Computed values

r2SCAN meta-GGA gives the (11-26) surface of Ta2Co3Ni in R-3m a surface energy γ of 2.93 J/m2.
r²SCAN+U gives the (221) surface of SrMn3O4 in P-43m (remark: may be polar) a surface energy γ of 0.95 J/m2.
r²SCAN+rVV10 predicts that Bi1 Fr3 K1 Pt2 Sb3(301) in #6 (remark: perhaps lowered by a distortion) has a surface energy γ of 0.36 J/m2.
r2SCAN meta-GGA gives Os1 Si1 Zr1(20-21) in #189 a surface energy γ of 2.32 J/m2.